Calculated properties

tetragonal Ca₂Pt₃AgGe₄ in P4̄m2, neutral Ca vacancy defect, supercell of 30 atoms by LDA -> density of electronic states g(E) within roughly 0.4 eV on either side of the Fermi level 0.462 states/eV per atom
monoclinic PtAu₂Cu₃ in C2/m, neutral O interstitial defect, supercell of 36 atoms by SOGGA -> density of electronic states g(E) within roughly 0.4 eV on either side of the Fermi level 0.364 states/eV per atom
tetragonal La₂Y₂O in P4/mmm by r2SCAN -> density of electronic states g(E) within roughly 0.4 eV on either side of the Fermi level 0.936 states/eV per atom
monoclinic Ti₅Ga₃ in C2/c, neutral Ti vacancy defect (6-fold site), supercell of 32 atoms by PBEsol (remark: doubtful: it relaxed to a cell whose proportions differ from the given one's by over 8%) -> density of electronic states g(E) within roughly 0.4 eV on either side of the Fermi level 1.119 states/eV per atom, spin polarization P close to the Fermi level -3.28 %, total spin moment per cell 6.905 μ_B, largest local spin magnetic moment μ_spin 0.480 μ_B
trigonal CaZnIn in P31m, neutral antisite In on the Zn sublattice, supercell of 27 atoms by r2SCAN+rVV10 -> density of electronic states g(E) within roughly 0.4 eV on either side of the Fermi level 0.517 states/eV per atom
bcc indium metal by r2SCAN -> density of electronic states g(E) within roughly 0.4 eV on either side of the Fermi level 0.482 states/eV per atom
cubic BaSrAl₄ in F4̄3m by r2SCAN+SOC -> density of electronic states g(E) within roughly 0.4 eV on either side of the Fermi level 0.473 states/eV per atom
hexagonal MgZrAl in P6̄2m, substitutional Cd on the Al site (next to 2 Al, 3 Mg and 6 Zr), site fraction 1/9 by LDA -> density of electronic states g(E) within roughly 0.4 eV on either side of the Fermi level 0.614 states/eV per atom
orthorhombic W₂MoVTe₈ in Pmm2, substitutional Fe on the W site (site 1 of 2), site fraction 1/4 by r2SCAN+rVV10 -> density of electronic states g(E) within roughly 0.4 eV on either side of the Fermi level 0.293 states/eV per atom, spin polarization P close to the Fermi level 14.30 %, total spin moment per cell 2.274 μ_B, largest local spin magnetic moment μ_spin 2.394 μ_B
trigonal TaMoSiC₃ in P3m1, substitutional N on the C site (next to 3 Mo and 1 Ta), site fraction 1/12 by HSE12s (remark: doubtful: the average over energy may be far from the value at the Fermi level itself, and can even change the other way) -> density of electronic states g(E) within roughly 0.4 eV on either side of the Fermi level 0.298 states/eV per atom
Sn3SiGe4 in Amm2, neutral Ge-on-Sn antisite (next to 2 Ge and 2 Sn), 32-atom cell by HSE12s -> density of electronic states g(E) within roughly 0.4 eV on either side of the Fermi level 0.042 states/eV per atom
MoSi2-type Ti₂Pd, substitutional Pt on the Pd site, site fraction 1/9 by HSE06 -> density of electronic states g(E) within roughly 0.4 eV on either side of the Fermi level 0.499 states/eV per atom
2H-metallic silver, substitutional Pd, site fraction 1/36 by OFR2 -> density of electronic states g(E) within roughly 0.4 eV on either side of the Fermi level 0.298 states/eV per atom
V2Te in P4/nmm, S substituting for Te, 1 in 8 by LDA -> density of electronic states g(E) within roughly 0.4 eV on either side of the Fermi level 0.852 states/eV per atom
Ni2AuSe3 in P-3m1, Pd substituting for Ni (6-fold site), 1 in 12 by r2SCAN -> density of electronic states g(E) within roughly 0.4 eV on either side of the Fermi level 0.323 states/eV per atom
B2 VRu, substitutional Sn on the vanadium site, site fraction 1/16 by r2SCAN -> density of electronic states g(E) within roughly 0.4 eV on either side of the Fermi level 1.426 states/eV per atom
tetragonal Nb₇Mo in P4/mmm by r2SCAN+SOC -> density of electronic states g(E) within roughly 0.4 eV on either side of the Fermi level 1.232 states/eV per atom
triclinic Ba₈Sr₂Ca in P1̄, neutral Ba vacancy defect (next to 7 Ba and 1 Sr), supercell of 33 atoms by AM05 -> density of electronic states g(E) within roughly 0.4 eV on either side of the Fermi level 1.083 states/eV per atom
hexagonal Co₃Si in P6₃/mmc, substitutional As on the Si site, site fraction 1/6 by r2SCAN+rVV10 -> density of electronic states g(E) within roughly 0.4 eV on either side of the Fermi level 1.050 states/eV per atom
trigonal Ba₃InSb₂O₉ in P3̄m1, substitutional Cs on the Ba site (site 1 of 2), doped with 11.1% cesium by MS-PBEl -> density of electronic states g(E) within roughly 0.4 eV on either side of the Fermi level 0.041 states/eV per atom
Zr8Al2C3N3 in P-3m1, neutral N vacancy (site 1 of 2), 48-atom cell by r2SCAN -> density of electronic states g(E) within roughly 0.4 eV on either side of the Fermi level 0.312 states/eV per atom
Hf4Ti2Al3C3 in C2/c by r2SCAN+SOC -> density of electronic states g(E) within roughly 0.4 eV on either side of the Fermi level 0.339 states/eV per atom
monoclinic Rh₂CuAl₃ in P2/m by HSE06 (remark: doubtful: the cells may differ in a second way, such as a distortion that only some of them made, so their differences needn't come from the stated change) -> density of electronic states g(E) within roughly 0.4 eV on either side of the Fermi level 0.309 states/eV per atom
1T-tantalum disulphide, substitutional O on the S site, doped with 25% oxygen by rVV10 -> density of electronic states g(E) within roughly 0.4 eV on either side of the Fermi level 0.590 states/eV per atom